* wurtzite AlN (P63mc), Si on Al's site next to Ti on Al's site, charge +1, spin 1/2, about C1 symmetry, nucleus: Ti with 4 N at 1.95 to 2.06 Å, part of the defect and with the most spin: DD-PBE0 on HSE06 geometries (remark: transition-metal guests' couplings missed their lab check; the orbital term is left out, and may be large) A_dip(⁴⁷Ti) (A∥ = A_iso + 2A_dip) 15.8 MHz